First-principles data

| Compound | Space group | System | Functional | Remark | Formation energy [eV per atom] |
|---|---|---|---|---|---|
| Co2Pd2GeSi3 | Pm, No. 6 | - | DFT (PBE) | - | -0.41 |
| AuInAsCl | P3m1, No. 156 | - | rev-vdW-DF2 | - | -0.17 |
| GeZn2O3 | Cm, No. 8 | - | DFT (PBEsol) | - | -1.29 |
| TaReB4 | P-6m2, No. 187 | - | SevenNet-l3i5 (machine-learned potential) | - | -0.34 |
| TaWS3Te | P3m1, No. 156 | - | SevenNet-l3i5 (machine-learned potential) | doubtful: it includes the strain energy of another functional's geometry | -0.65 |
| SbVS4 | P63/mmc, No. 194 | - | vdW-DF-C09 | doubtful: it includes the strain energy of another functional's geometry | -0.64 |
| AgInBi2 | Immm, No. 71 | - | RPBE | doubtful: it includes the strain energy of another functional's geometry | 0.11 |
| ScTaO4 | Cmc21 | - | PW91 | doubtful: it includes the strain energy of another functional's geometry | -3.21 |
| ordered Mg0.125Cd0.875O | P3m1, No. 156 | - | DFT (PBE) | - | -1.20 |
| TaVO5 | P2/m, No. 10 | - | DFT (PBE) | doubtful: it relaxed to a cell whose proportions differ from the given one's by over 8% | -2.53 |
| InB3N4 | Pmm2 | - | DFT-LDA | doubtful: it includes the strain energy of another functional's geometry | -0.33 |
| ordered In0.125Ga0.875S | P3m1, No. 156 | - | PBE+D3(BJ) | - | -0.71 |
| Na6SbBi | P-6m2, No. 187 | - | DFT (PBEsol) | - | -0.40 |
| InLiSe | C2/m | - | DFT (PBEsol) | - | -0.50 |
| Cs2ZnS2O6 | R-3m, No. 166 | - | MACE-MPA-0+D3(BJ) (machine-learned potential) | - | -1.75 |
| GeSi5C5Sn | P3m1, No. 156 | - | rev-vdW-DF2 | - | -0.10 |
| Li2HgSiTe4 | I-42m, No. 121 | - | SevenNet-0 (machine-learned potential) | - | -0.46 |
| PbSi5N8 | R-3m, No. 166 | - | SevenNet-l3i5+D3(BJ) (machine-learned potential) | - | -0.52 |
| In5AlN6 | P-4m2, No. 115 | - | r2SCAN meta-GGA | doubtful | -0.33 |
| Mn2SbCl | P-6m2, No. 187 | - | DFT (PBE) | - | -0.04 |
| Na2Nb2O3S3 | R3, No. 146 | - | r2SCAN meta-GGA | - | -1.77 |
| Hf3AlC2 MAX phase | P63/mmc | - | rSCAN | doubtful: it includes the strain energy of another functional's geometry | -0.98 |
| PdPtNi6 | Pmm2, No. 25 | FM spin arrangement | DFT (PBEsol) | - | 0.00 |
| LuVHg | Fmm2, No. 42 | - | vdW-DF-cx | doubtful: it includes the strain energy of another functional's geometry | -0.11 |